* dissociation of [Zn(CH2N5)(H2O)5]⁺ into [Zn(CH2N5)(OH)(H2O)3], H2O and H⁺ in water, ligand, in any protonation state: 5-aminotetrazolate: r²SCAN-D4/SMD//B3LYP-D4 with 12 explicit outer waters (remark: the same calculation in ωB97M-V/SMD missed its lab check; the method's mean absolute error on like measurements is 2.6 log units) −log Ka at 25 °C 4.3
* Al2O3/Ge(001) interface with a nearby oxygen vacancy, 6.0 Å into the amorphous Al2O3 from interface 2, the lower (001) face of Ge against Al2O3, at a site bonded to 3 Al, Fermi level at the VBM of Ge, against O2 molecules: HISS (remark: one site in one model; includes a wider rearrangement of the stack; not converged with the cell's size; a lower structure may be missing; not checked against measurements) ΔEf, charge state +2 4.06 eV
* clean 2×1-reconstructed Si(001) surface, band of the antisymmetric Sn-H stretch of SnH3 bonded to Ge (one mode per cell) at the reacting site after the step SnH4(g) → SnH3* + H* (at neighbouring atoms of two dimers in one row (bare Ge and bare Ge)), supercell cross-section 2.4 nm²: PBEsol (remark: the product may have lower forms) avg. bond length (stretching bonds) 1.711 Å
* cubic ZnS (F-43m) doped with In on 3.12% of the Zn sites (8.0×10²⁰ cm⁻³), periodic dopants in the neutral charge state, lattice vectors of the r2SCAN-relaxed undoped host, spin-orbit effects omitted: LAK on r²SCAN geometries (remark: not checked against measurements) folding-corrected conduction band slope dE/dk relative to the undoped band's, at the energy one electron per dopant would fill up to 0.94, spectral weight retained by the unfolded CB at the energy that one electron per dopant would fill it to 79 %, relative In weight in conduction-band states at the one-electron-per-dopant filling level 2.5 %, projected weight of the undoped conduction band on the atom to be replaced, at the level one electron per dopant would reach 1.4 %
* hydroxyl-covered hexagonal La2O3(0001) bearing 10.0 OH groups per square nanometer, surface O atom (bonded to O and 5 La; 3.5 Å below the adsorbate-free surface's top heavy atom) beside reacted F2 (split into 2 × F (on La)), areal coverage of 0.83 per square nanometer: r²SCAN ΔSCF on r²SCAN+rVV10 geometries (remark: its lab check passed, but had no case like this; one of several forms of this termination; the surface is metastable, as it has a lower form; the substrate's O line converged slowly; other products may be lower) O 1s CLS in the initial-state approximation, relative to the substrate peak 2.65 eV
* W2C in P-31m, F trapped at a vacancy of W, F next to 3 W and 1 C, including the vacancy's formation, F taken from HF with release of H2, removed W referred to the pure element: r²SCAN (remark: not checked against measurements) solution energy without ZPE correction 2.16 eV, dissolution energy including zero-point vibrational energy 2.11 eV
* O2 adsorbate on an InP(100)-(2×2) slab ending in P dimers that each hold one H atom, 0.72 intact molecules per nm²: ωB97M-V//r²SCAN+rVV10 (remark: not checked against measurements; a bond of the surface opens) adsorption energy, negative when adsorption is favourable -1.57 eV
* an O vacancy with added H near the interface of monoclinic HfO2(001) on amorphous SiO2, 2.5 Å into the monoclinic HfO2 from interface 1: r²SCAN (remark: one site in one model; includes a wider rearrangement of the stack; not checked against measurements) Eb(H) at constant q = -1 (vs. free H atom, Eb > 0 means bound) 3.13 eV, binding energy (positive if bound) relative to a free H atom (Fermi level at the CBM of monoclinic HfO2) 3.13 eV
* interstitial nitrogen near the interface of SiO2 on Si3N4, d = 1.2 Å from interface 1 into a-SiO2, bonding: 1 N (q = +3), 3 Si (q = -3), EF = VBM of a-Si3N4, reference: molecular N2: HSE06 (remark: one site in one model; includes a wider rearrangement of the stack; the defect moves or rebonds away from this site; not converged with the cell's size; not checked against measurements) ΔEf, charge state -3 9.82 eV
* Al(CH3)3 adsorbed on Al-terminated RuAl(100) precovered with 1.9 chd per nm², 1.61 nm² cell, chd: 1,3-cyclohexadiene: optB88-vdW//rev-vdW-DF2 (remark: the same calculation in rev-vdW-DF2 missed its lab check on clean surfaces) surface binding energy of the adsorbate, Eb (negative if bound) -1.56 eV
* α-quartz germanium(IV) oxide in P3_121, no. 152, Y_{Ge} center, charge +2, spin 3/2, about C1 symmetry, nucleus: Ge with 4 O at 1.74 to 1.79 Å, 1.79 Å from the atom with the most spin: DD-PBE0 on HSE06 geometries (remark: a lower, rearranged state exists; a state with opposed spins is lower; the ground state is unsure; the isotropic part lacks core polarization) ⁷³Ge Fermi contact hyperfine interaction 8.61 MHz, b(⁷³Ge) (hyperfine tensor with A∥ = a + 2b) 0.18 MHz
* F-43m ZnTe with [As_Te] = 1.1×10²¹ cm⁻³ (6.25% of Te sites), periodic dopant array, charge state q = 0, cell fixed to the undoped r2SCAN+rVV10 lattice, no SOC: r²SCAN (remark: the same calculation in HSE06 missed its lab check) Burstein–Moss shift ΔEBM (undoped host, rigid bands, same hole concentration) 0.454 eV, m_opt (pristine host, rigid-band model, equal hole density) 0.543 m0, unscreened plasma energy Ep for an equal density of holes in the frozen band structure of the undoped crystal 1.68 eV
* amorphous InGaZnO4 slab bearing 6.9 OH per square nanometer of surface, band of the Si-O stretch of O bonded to Ga and Si (one mode per cell) at the reacting site before the step O-Si(SiCl3)Cl2* + H2O → O-Si(SiCl3)Cl(OH)* + HCl (earlier: Si2Cl6 binds at O-H and loses Cl as HCl; SiCl3 = trichlorosilyl), supercell cross-section 1.2 nm²: r²SCAN+rVV10 (remark: one small patch, and a learned potential made the glass) avg. bond length (stretching bonds) 1.589 Å, longitudinal Cartesian force constant between the bonded atoms 33.6 eV/Å²
* interstitial H near the interface of Hf0.5Zr0.5O2/SiO2 on Si(001), depth 1.7 Å in the amorphous SiO2, from interface 2 (the first interface between SiO2 and Hf0.5Zr0.5O2), 1 O neighbours in charge state +1, 2 Hf in charge state -1: HSE06 (remark: one site in one model; this method missed its lab check) isotropic 1H hyperfine parameter at the most spin-polarized atom in charge state 0 1438.4 MHz
* O vacancy with added F near the interface of amorphous SiO2 on β-Ga2O3(-201), interface 1, 1.0 Å deep in β-Ga2O3: HISS (remark: one site in one model; the same calculation in HSE06 missed its lab check) charge transition level (CTL) +1/0 with the β-Ga2O3 VBM set to zero 4.87 eV, charge transition level (CTL) 0/-1 with the β-Ga2O3 VBM set to zero 5.25 eV
* amorphous phase of In-Ga-Zn-O with 1:2:1 cation stoichiometry, O atom (bonded to 1 Ga and 2 Zn; 1.81 Å from the defect) at interstitial H (charge +1; as a hydroxyl; nearest metals Zn at 2.4 Å, Ga at 2.5 Å, In at 2.7 Å, Zn at 2.8 Å and Zn at 2.9 Å): LAK on r²SCAN geometries (remark: such values missed their lab check; a learned potential made the glass; the sign means little, as η is near 1) C_Q (e²qQ/h) of ¹⁷O 2.77 MHz
* MoOCl4(a) → MoOCl3(a) + Cl(a) on the Mo(321) surface with a preadsorbed oxygen density of 10.8 atoms/nm², cell cross-section 1.11 nm^2: rev-vdW-DF2 (remark: this method missed its lab check on clean surfaces' barriers; the barrier may be too high, as the path starts above the reactants' lowest state; the layer rearranges into a higher form than its reference, and a lower one may exist; any barrier to entering the layer is left out) apparent activation barrier, referenced to the gas-phase reactant -2.50 eV
* As vacancy near the pseudomorphic In0.5Ga0.5As/InP(001) interface, 6.6 Å deep in In0.5Ga0.5As from interface 1, site coordinated by 2 Ga and 2 In: HSE06 (remark: one site in one model; one charge is only metastable; not converged with the cell's size; this method missed its lab check; includes rebonding) vertical charge transition level above the In0.5Ga0.5As VBM (charge -2 → -1) 0.68 eV, E(q = -1, geometry of q = -2) − E(q = -1, relaxed geometry) 0.48 eV, ΔQ between the relaxed geometries of charge states -1 and -2 8.7 amu^½ Å
* hexagonal wurtzite Al0.67Sc0.33N(0001) slab between the Ti-terminated (111) surfaces of two TiN electrodes shorted together, 8 cation planes thick, ordered alloy with zigzag chains of the rarer cation, rock-salt TiN strained to fit the film, abrupt single-domain model, with 1 N removed and 1 O added for each outermost cation at its top interface, at the top electrode: LDA on r²SCAN+rVV10 geometries (remark: the same calculation in r2SCAN+rVV10 missed its lab check; the electrode is strained by up to 5.6%; a band edge is near the Fermi level in r2SCAN+rVV10, so carriers may spill into the film; includes any change in the interface's bonding) change in electron Schottky barrier height on polarization reversal (P away from minus toward the electrode) 0.88 eV
* diamond-cubic Ge in Fd-3m, Ga on Ge's site next to In on Ge's site, net spin 1 μB at charge -1 and 0 μB at charge -2: HISS (remark: the pair isn't bound at some charges; such values missed their lab check) Eem^vert (e⁻ capture, initial q = -1) 0.31 eV, vertical optical ionization energy, electron to the conduction band, initial charge state -2 0.68 eV, classical (Franck-Condon) emission energy for radiative hole capture at charge -2 0.38 eV, vertical photoionisation energy for hole release from charge state -1 0.75 eV
* Ta4N3 in I4/mmm, F migration by the interstitial mechanism, on the way F takes a site of N and pushes that atom out, in the fastest direction, nearly isotropic: PBEsol + harmonic transition-state theory on rescaled r²SCAN geometries and vibrations (remark: not checked against measurements) log₁₀[D(100 °C)/(m² s⁻¹)] -44.6, log₁₀[D(400 °C)/(m² s⁻¹)] -27.5, log₁₀[D(800 °C)/(m² s⁻¹)] -19.7, Arrhenius activation energy Ea of diffusion at 400 °C 2.83 eV, log10 of the diffusion pre-exponential factor D0 (m²/s) at 400 °C -6.4
* bare (001)-oriented monoclinic WO3 surface, ordered monolayer of the phosphonic acid C11H26NO3P (R-PO(OH)2 → RPO3H* + H*, R = 11-aminoundecyl, H* on a surface anion), 1-molecule cell, 1.84 molecules/nm²: rev-vdW-DF2 (remark: this kind of calculation missed its lab check; such tilts were far too large; protons moved, so the layer isn't quite the equation's product) chain tilt with respect to the substrate normal 70 degrees
* GaAlSb2 in P-4m2, interstitial H, an ordered alloy: r²SCAN+rVV10 with HSE06 band edges (remark: a lower state may be missing) 0–0 transition energy for hole capture starting from charge state 0 0.86 eV, relaxation energy E_rel (hole capture, initial charge 0) 0.28 eV, mean phonon energy ħω for hole capture at q = 0 150 meV, classical energy barrier for hole capture by multiphonon emission at charge 0 0.31 eV, 300 K emission peak width (FWHM) for capture of a VBM hole by the 0 charge state 0.48 eV
* aminated m-HfO2(001) surface with bridging NH2 and bridging OH coverages of 3.8 and 3.8 nm⁻², respectively, surface Hf atom (bonded to 6 O and N, and to F of the adsorbate; 1.4 Å below the adsorbate-free surface's top heavy atom) beside reacted XeF2 (split into Xe (with no bond to the surface) and 2 × F (on Hf)), areal coverage of 0.95 per square nanometer: r²SCAN on r²SCAN+rVV10 geometries (remark: the surface is metastable, as it has a lower form; other products may be lower) ground-state Bader charge of Hf 2.68 e, atoms-in-molecules (AIM) charge on Hf with the core vacancy present and its charge counted 2.81 e
* HfN in Fm-3m, Be on N's site: RPBE on r²SCAN geometries (remark: not checked against measurements) solution energy of Be relative to bulk Be and N2 3.65 eV
* 4H-carborundum in P6_3mc, no. 186, Co_{Si} center, 4H polytype, charge +1, on the Si site with 4 C at 1.89 to 1.90 Å, atom: C with 1 Co at 1.88 Å and 3 Si at 1.91 Å, 1.9 Å from the defect: PBEsol ΔSCF on r²SCAN geometries (remark: such values missed their lab check) carbon 1s core-electron binding energy minus its value at the same site in the defect-free lattice 0.76 eV, C 1s core-level binding energy shift relative to the average over C sites in the perfect crystal 0.78 eV
* amorphous Ga-Zn-O with Ga:Zn = 1:2, O atom (bonded to 2 Ga and 1 Zn; 3.13 Å from the defect) at interstitial H (charge -1; as H on metal; nearest metals Zn at 1.6 Å, Zn at 2.0 Å, Zn at 2.7 Å, Zn at 2.9 Å and Zn at 3.0 Å): r²SCAN (remark: not checked against measurements; a learned potential made the glass; usually not the lowest form at this charge; includes a lasting rearrangement of the glass; without the cell's charged background, about 0.2 eV higher per unit of positive charge; with the core hole its sign may differ) initial-state oxygen 1s core-electron binding energy minus its mean value in the film without defects 0.07 eV, initial-state chemical shift of the O 1s XPS binding energy from the same atom's defect-free value 0.12 eV
* CHC(C)OH* dissociation to CHC(C)O* + H* at the (100) surface of iridium: optB88-vdW//rev-vdW-DF2 (remark: the same calculation in rev-vdW-DF2 missed its lab check) activation barrier relative to the adsorbed reactant 1.35 eV
* titanium replacing one tantalum atom 3.7 Å below the nitrogen-terminated (10-11) face of ε-phase TaN: r²SCAN+rVV10 on rescaled rev-vdW-DF2 geometries (remark: the same calculation in rev-vdW-DF2 missed its lab check on pure metals) E_sub (Ti replacing Ta, solid Ti and Ta as references) -1.08 eV
* reaction Co(iPr-amd)2(g) + Si2H6(g) → CoSi2(s) + 4 CH3CCH(g) + 2 CH3CN(g) + 9 H2(g) + N2(g), iPr-amd: N,N'-diisopropylacetamidinate: optB88-vdW//rev-vdW-DF2 (remark: this method missed its lab check, putting depositions too far uphill) ZPE-uncorrected reaction energy (electronic energies only) 10.74 eV, reaction free energy ΔG(T = 200 °C, pi = 1 bar for each gas) -0.86 eV, reaction free energy ΔG(T = 300 °C, pi = 1 bar for each gas) -2.86 eV, reaction free energy ΔG(T = 400 °C, pi = 1 bar for each gas) -4.86 eV
* the second transition state in the aqueous cleavage of the Si-O bond of Si(OH)2F-OSi(OH)3 (a cluster model of SiO2) by water (helped by HF), 3 further explicit waters, etchant at 1 mol/L, associative path; at this point: H transfer: ωB97M-V/SMD//B3LYP-D4 Si-O WBO (bond to leaving group) 0.42, IAO charge on the central Si atom 1.92 e, IAO charge on the leaving O -0.93 e
* alpha-aluminum(III) oxide, W_{i} center, total spin moment of 1 μB in the +5 charge state and 0 μB in the +4 charge state: HSE06 (remark: one charge is never the lowest (negative U); the same atoms are lower as another defect; it has rearranged away from the named sites; an unsure charge correction) transition level ε(5+/4+) measured from the VBM 2.73 eV, transition level ε(5+/4+) measured down from the CBM 5.38 eV